Computed values

[r²SCAN+rVV10] slab model of the orthorhombic Pca21 ZrO2 (001) surface (free-standing, 2 cation layers), [001] polar axis, adsorbate-free, equilibrium in-plane lattice, areas and face polarity taken before relaxation (remark: not checked against measurements; the film left that phase as it relaxed, and what it became depends on the search): mean bond length of O bound to 2 cations (at the polarization's negative face) = 1.96 Å, mean Bader charge of O bound to 2 cations (at the polarization's negative face) = -1.23 e, mean bond length of O bound to 4 cations (at the polarization's negative face) = 2.23 Å, mean Bader charge of O bound to 4 cations (at the polarization's negative face) = -1.38 e